ZrSrTeO6 (space group P-31c), holes in the valence band / HSE06 with spin–orbit coupling / Seebeck coefficient at 600 K and a carrier concentration of 1e+18 cm⁻³: 807 μV/K / Seebeck coefficient at 600 K and a carrier concentration of 1e+19 cm⁻³: 608 μV/K / Seebeck coefficient at 600 K and a carrier concentration of 1e+20 cm⁻³: 410 μV/K / Seebeck coefficient at 600 K and a carrier concentration of 1e+21 cm⁻³: 216 μV/K
Cr2SrK2O8 (space group R-3m), electrons as charge carriers / r2SCAN with spin–orbit coupling / Seebeck coefficient at 600 K and a carrier concentration of 1e+18 cm⁻³: -802 μV/K / Seebeck coefficient at 600 K and a carrier concentration of 1e+19 cm⁻³: -603 μV/K / Seebeck coefficient at 600 K and a carrier concentration of 1e+20 cm⁻³: -405 μV/K / Seebeck coefficient at 600 K and a carrier concentration of 1e+21 cm⁻³: -207 μV/K
BiMg2O6P (space group Cmcm), electrons as charge carriers / r2SCAN with spin–orbit coupling / Seebeck coefficient at 600 K and a carrier concentration of 1e+18 cm⁻³: -671 μV/K / Seebeck coefficient at 600 K and a carrier concentration of 1e+19 cm⁻³: -472 μV/K / Seebeck coefficient at 600 K and a carrier concentration of 1e+20 cm⁻³: -274 μV/K / Seebeck coefficient at 600 K and a carrier concentration of 1e+21 cm⁻³: -84 μV/K
NdTe2 (space group P4/nmm), holes in the valence band / r2SCAN with spin–orbit coupling (remark: The undoped crystal's own electrons and holes change the coefficient by 10 μV/K or more up to 10²⁰ per cm³ at 300 K, up to 10²¹ at 600 K and up to 10²¹ at 900 K, and the second set's often at heavier doping and lower temperature too. Those values, of which some even have their sign reversed, hang on the overlap, and on giving electrons and holes the same relaxation time. r2SCAN can close a real gap) / Seebeck coefficient at 600 K and a carrier concentration of 1e+18 cm⁻³: 1 μV/K / Seebeck coefficient at 600 K and a carrier concentration of 1e+19 cm⁻³: 1 μV/K / Seebeck coefficient at 600 K and a carrier concentration of 1e+20 cm⁻³: 1 μV/K / Seebeck coefficient at 600 K and a carrier concentration of 1e+21 cm⁻³: -1 μV/K
BaGeB2Se6 (space group P1), electrons as charge carriers / r2SCAN with spin–orbit coupling / Seebeck coefficient at 600 K and a carrier concentration of 1e+18 cm⁻³: -729 μV/K / Seebeck coefficient at 600 K and a carrier concentration of 1e+19 cm⁻³: -530 μV/K / Seebeck coefficient at 600 K and a carrier concentration of 1e+20 cm⁻³: -333 μV/K / Seebeck coefficient at 600 K and a carrier concentration of 1e+21 cm⁻³: -138 μV/K
Na2Au (space group I4/mcm), electrons / r2SCAN with spin–orbit coupling (remark: The undoped crystal's own electrons and holes change the coefficient by 10 μV/K or more up to 10²¹ per cm³ at 300 K, up to 10²¹ at 600 K and up to 10²¹ at 900 K, and the second set's often at heavier doping and lower temperature too. Those values hang on the overlap, and on giving electrons and holes the same relaxation time. r2SCAN can close a real gap) / Seebeck coefficient at 600 K and a carrier concentration of 1e+18 cm⁻³: -4 μV/K / Seebeck coefficient at 600 K and a carrier concentration of 1e+19 cm⁻³: -4 μV/K / Seebeck coefficient at 600 K and a carrier concentration of 1e+20 cm⁻³: -4 μV/K / Seebeck coefficient at 600 K and a carrier concentration of 1e+21 cm⁻³: -3 μV/K
La2Ag2O2TeSe (space group P4mm), electrons / r2SCAN with spin–orbit coupling / Seebeck coefficient at 600 K and a carrier concentration of 1e+18 cm⁻³: -438 μV/K / Seebeck coefficient at 600 K and a carrier concentration of 1e+19 cm⁻³: -246 μV/K / Seebeck coefficient at 600 K and a carrier concentration of 1e+20 cm⁻³: -93 μV/K / Seebeck coefficient at 600 K and a carrier concentration of 1e+21 cm⁻³: -58 μV/K
D024 Pt3Zr, electrons as charge carriers / HSE06 with spin–orbit coupling / Seebeck coefficient at 600 K and a carrier concentration of 1e+18 cm⁻³: -1 μV/K / Seebeck coefficient at 600 K and a carrier concentration of 1e+19 cm⁻³: -1 μV/K / Seebeck coefficient at 600 K and a carrier concentration of 1e+20 cm⁻³: -2 μV/K / Seebeck coefficient at 600 K and a carrier concentration of 1e+21 cm⁻³: -2 μV/K